Simulation summary

crystal  space group  case  functional  conduction band minimum below the vacuum level [eV]  experiment
AlIn$_{2}$AsSb$_{2}$(0 1 0)  #44  t$_{film}$ = 13.2 Å  DFT (LDA)  4.30  -
wurtzite CdTe  P63mc  (10-10) surface, 16.2 Å film  PBE+D3  4.18  CdTe (zinc blende, F-43m): electron affinity = 4.28 eV (300 K)